According to PBE+U, InMnO₃ (P6₃/mmc) ((0001) in-plane biaxial strain of -2.4%, no out-of-plane cell relaxation) (remark: not the ground state) has a net moment of 0.80 μB/atom.
According to PBE+U, Ba₂VGa₃O₈ (P2₁) has a net moment of 0.14 μB/atom.
At the PBEsol level, L10 NiFe (P4/mmm) shows a net moment of 1.57 μB/atom. In experiments on Fe0.5Ni0.5 (alloy, Fm-3m), the saturation moment per atom is 1.56 μB (single crystal, 300 K, disordered, volume magnetization).
According to PBEsol, Mn3NiN (P-4m2) has a net moment of 0.00 μB/atom.
At the PBE level, MnCuCoNi₅ (Pmmm) shows a net moment of 0.89 μB/atom.
According to PBE, ZrVN2 (P4/mmm) (+1.5% uniaxial strain along [110]) has a net moment of 0.29 μB/atom.
According to PBE, Ni₃ZnN (Pm3̄m) (at the lattice parameters of Ni₃ZnC) has a net moment of 0.00 μB/atom.
According to PBE, Co (cobalt metal) (Im3̄m) has a net moment of 1.76 μB/atom. When Co (Im-3m) is measured, the saturation moment per atom is 1.41 μB (bcc).
According to optB88-vdW, CuAl₂SiO₆ (P3̄m1) has a net moment of 0.10 μB/atom.
At the TPSS level, Fe2PtNi9 (P4/mmm) shows a net moment of 0.95 μB/atom.
According to WC, MnS (P63/mmc) (+3.38% shear strain between [1-100] and [0001]) has a net moment of 0.00 μB/atom.
At the PBEsol level, Li₂VS₂ (P4̄m2) shows a net moment of 0.60 μB/atom.
At the PBE+D3(BJ) level, Mo₃ReS₈ (P6̄m2) ((0001) biaxial strain, ε = +3%) shows a net moment of 0.04 μB/atom.
According to PBE+U, Ta₂Co₂O₆F (Fd3̄m) has a net moment of 0.53 μB/atom.
According to PBE, CaRuO3 (Imma) has a net moment of 0.37 μB/atom.
According to r2SCAN, calcite-type iron(II) carbonate (remark: not the ground state) has a net moment of 0.00 μB/atom.